Calculated properties

VASP (HSE06, coarse mesh) predicts that AlIn3Sb4 at a strain of −1% has a log10(direct Auger coefficient Cn) of -28.98 cm⁶/s, a log10 of the direct hole-hole-electron Auger recombination coefficient of -28.81 cm⁶/s and a lowest X- or L-valley energy relative to the Γ conduction-band minimum of 0.321 eV. VASP (HSE06, coarse mesh) gives GaSb at a strain of +2% a log10(direct Auger coefficient Cn) of -27.84 cm⁶/s, a log10 of the direct hole-hole-electron Auger recombination coefficient of -27.28 cm⁶/s and a lowest X- or L-valley energy relative to the Γ conduction-band minimum of 0.295 eV. golden rule with model ε(q) on k·p from HSE with spin-orbit coupling, exact exchange interpolated by composition predicts that In2AsP at +0.6% strain has a log10(direct Auger coefficient Cn) of -29.59 cm⁶/s. golden rule with model ε(q) on k·p from HSE with spin-orbit coupling, exact exchange interpolated by composition gives GaInAs2 at a strain of +2% a log10(direct Auger coefficient Cn) of -28.03 cm⁶/s. VASP (HSE06, coarse mesh) gives In2PSb at a strain of −2% a log10(direct Auger coefficient Cn) of -27.45 cm⁶/s, a log10 of the direct hole-hole-electron Auger recombination coefficient of -26.14 cm⁶/s and a lowest X- or L-valley energy relative to the Γ conduction-band minimum of 0.553 eV. golden rule with model ε(q) on k·p from HSE with spin-orbit coupling, exact exchange interpolated by composition gives GaIn3Sb4 at a strain of −1.4% a log10(direct Auger coefficient Cn) of -26.59 cm⁶/s and a log10 of the direct hole-hole-electron Auger recombination coefficient of -26.26 cm⁶/s. VASP (HSE06, coarse mesh) predicts that InAs at a strain of −1.2% has a log10(direct Auger coefficient Cn) of -27.41 cm⁶/s, a log10 of the direct hole-hole-electron Auger recombination coefficient of -27.46 cm⁶/s and a lowest X- or L-valley energy relative to the Γ conduction-band minimum of 1.12 eV. golden rule with model ε(q) on k·p from HSE with spin-orbit coupling, exact exchange interpolated by composition gives Ga3InAs4 at a strain of +1.7% a log10(direct Auger coefficient Cn) of -30.19 cm⁶/s and a log10 of the direct hole-hole-electron Auger recombination coefficient of -27.90 cm⁶/s.